DFT results

Formula & Space group & Theory & G [GPa] & Young's modulus (Y) [GPa] \\
\hline
Pa1 S3 Tl1 & Pnma & r2SCAN+rVV10 & 21 & 55 \\
O4 Pd1 Sb1 & I4$_{1}$md & DFT-r2SCAN & 66 & 178 \\